Computed values

Li2AlH5 [Cmcm] by r2SCAN -> enthalpy of formation -0.28 eV atom⁻¹